MnPb4Te5 (R-3m, No. 166); DFT-r2SCAN; maximum atomic magnetic moment μ_max 4.55 μ_B; magnetisation μ_0M 0.00 T; E(lowest non-FM order) − E(FM) -6 meV per magnetic atom
AsLi2Rh (F-43m, No. 216); DFT-r2SCAN; ρ 6.12 g/cm3; decomposition energy ΔE_d (compound minus competing phases) 109 meV per atom; cohesive energy of the solid 3.45 eV atom⁻¹; total density of states (TDOS) at E_F 0.48 per eV per atom